DFT results

Task: estimate the MS2 result for neutral antisite Sn on the Pt sublattice (Sn<sub>Pt</sub>) in NiAs-type PtSn (space group #194) (Sn-rich case, periodic cell with 32 atoms) (remark: doubtful: it includes the strain energy of another functional's geometry).
Answer: formation energy E<sub>f</sub> 0.35 eV

Task: estimate the GGA-PBE result for a (001)-oriented slab of ordered Zr<sub>0.5</sub>Ti<sub>0.5</sub>O<sub>2</sub> (~8 Å slab cut parallel to the {001} planes of the tetragonal parent structure).
Answer: valence band maximum below the vacuum level 6.20 eV

Q: What does GGA-PBE give for a (11-20)-oriented ilmenite magnesium titanium trioxide surface (10.2 Å thick film)?
A: The mean NN distance is 1.894 Å, the film thickness (nucleus to nucleus) is 9.593 Å and the minimum interatomic distance is 1.747 Å.

Task: estimate the MACE-MPA-0 (machine-learned potential) result for neutral Li in an interstitial position (Li<sub>i</sub>) in antifluorite dipotassium monosulfide (K-rich case, periodic cell with 24 atoms).
Answer: formation energy E<sub>f</sub> 0.65 eV

Task: estimate the PET-OMAD-S (machine-learned potential) result for a substitutional Sb impurity at the Sn site (Sb<sub>Sn</sub>) in SnCSi<sub>6</sub> (space group #160) (1/4 substitution).
Answer: substitution energy 0.32 eV

Task: estimate the LAK result for Re<sub>2</sub>MoO<sub>9</sub> (space group #65).
Answer: computed E<sub>g</sub> 0.00 eV

Task: estimate the GGA-PBEsol result for Mg<sub>2</sub>HfGeO<sub>6</sub> (space group #8).
Answer: mean Ge NN distance 1.793 Å and mean Hf NN distance 1.899 Å

Task: estimate the mBJ result for neutral antisite As on the In sublattice (As<sub>In</sub>) in CuPt-ordered In<sub>0.5</sub>Ga<sub>0.5</sub>As (space group #160) (cell size N<sub>atoms</sub> = 28) (remark: doubtful).
Answer: total spin moment m<sub>s</sub> of the cell 0.000 μB

Q: What does GGA-PBE give for a neutral missing Ba atom (v<sub>Ba</sub>) in BaPbSO<sub>6</sub> (space group #216) (relative to the pure elements, supercell of 36 atoms)?
A: The formation energy E<sub>f</sub> is 6.59 eV.

Task: estimate the GGA-PBE result for a substitutional Mg impurity at the Na site (Mg<sub>Na</sub>) (13-fold site) in Na<sub>2</sub>BaSi<sub>4</sub> (space group #46) (1/8 substitution).
Answer: cell parameter a 9.481 Å, b-axis lattice constant 18.14 Å, c-axis length 8.560 Å, average nearest-neighbor distance at the 13-coordinate dopant site 3.520 Å and relative change in mean atomic volume -0.782 %

Q: What does GGA-PBE give for a neutral missing P atom (v<sub>P</sub>) (next to 1 Al and 3 Ga) in Ga<sub>3</sub>Al<sub>2</sub>InN<sub>3</sub>P<sub>3</sub> (space group #157) (cell size N<sub>atoms</sub> = 36)?
A: The mean outward relaxation of the nearest neighbours around the defect is -0.088 Å and the maximum host-atom displacement Δr<sub>max</sub> is 0.401 Å.

Task: estimate the DFT-LDA result for a (110)-oriented zincblende indium monobismuthide surface (11.8 Å thick film).
Answer: surface energy 0.41 J/m^2

Q: What does HSE give for a (100)-oriented In<sub>3</sub>As<sub>2</sub>Sb surface (space group #119) (6.6 Å thick film)?
A: The electron affinity (EA) is 4.25 eV.

Task: estimate the DFT-LDA result for a (010)-oriented IrPtSi<sub>2</sub> surface (space group #11) (7.1 Å thick film) (remark: doubtful: it includes the strain energy of another functional's geometry).
Answer: surface energy 2.24 J/m^2

Task: estimate the PBE+D3(BJ) result for In2AlGaO6 (space group Cm) (remark: doubtful: it includes the strain energy of another functional's geometry).
Answer: E<sub>f</sub> -1.89 eV per atom

Q: What does r²SCAN give for the (10-10) facet of molybdenum mononitride (MoN) (space group #194) (9.9 Å thick film)?
A: The work function φ is 4.82 eV.
Measurements on MoN (phase not stated) find a work function of 5.33 eV (capacitor top electrode material).

Task: estimate the PET-MAD-S 1.6 (machine-learned potential) result for Zr<sub>3</sub>TeS<sub>2</sub> (space group #155).
Answer: Hill-averaged shear modulus G<sub>H</sub> 77.27 GPa, Young's modulus (Voigt–Reuss–Hill average) 190.4 GPa, maximum phonon frequency at Γ (simulation cell) 296.9 cm-1 and mixing energy relative to ZrTe and ZrS in the P-6m2 structure 124.2 meV per atom

Task: estimate the GGA-PBE result for a substitutional W impurity at the Ta site (W<sub>Ta</sub>) in Li<sub>2</sub>TaNbO<sub>6</sub> (space group #146) (1/4 substitution) (remark: doubtful).
Answer: total spin moment m<sub>s</sub> of the cell 0.333 μB and largest single-site spin moment (m<sub>max</sub>) 0.139 μB

Q: What does GGA-PBE give for a (0001)-oriented phenacite-type trigermanium tetranitride surface (7.8 Å thick film)?
A: The computed direct gap E<sub>g</sub>,dir is 0.702 eV.

Q: What does MACE-MPA-0 (machine-learned potential) give for a substitutional Ge impurity at the P site (Ge<sub>P</sub>) (next to 3 Al and 1 In) in CuPt-ordered In<sub>0.5</sub>Al<sub>0.5</sub>P (1/14 substitution)?
A: The substitution energy is 1.07 eV.

Task: estimate the optB86b-vdW result for CuPt-ordered In<sub>0.5</sub>Ga<sub>0.5</sub>Sb (remark: doubtful).
Answer: average DOS within approximately ±0.2 eV of the Fermi level 0.028 states/eV per atom

Q: What does DFT-LDA give for Bi substituting for Se (site 1 of 3) in W3MoS5Se3 (space group Cm) (1 in 6) (remark: doubtful)?
A: The total spin moment m<sub>s</sub> of the cell is 0.345 μB and the largest single-site spin moment (m<sub>max</sub>) is 0.082 μB.

Q: What does GGA-PBE give for a (10-10)-oriented Hf<sub>5</sub>ZrN<sub>6</sub> surface (space group #189) (14.2 Å thick film)?
A: The mean NN distance is 2.214 Å, the film thickness (nucleus to nucleus) is 12.52 Å and the minimum interatomic distance is 2.072 Å.

Q: What does r²SCAN give for a (100)-oriented ordered Ga<sub>0.2</sub>Al<sub>0.8</sub>P surface (space group #82) (13.1 Å thick film)?
A: The valence band maximum below the vacuum level is 5.79 eV.